W5Re (Cmmm), dilute Cu solute by DFT-r2SCAN -> Cu solution enthalpy 0.77 eV, E_sol(Cu) at the solubility limit 0.77 eV, V(cell with one Cu solute) − V(pristine cell) -3.1 Å³, enthalpy of solution at saturation relative to that from the pure element 0.00 eV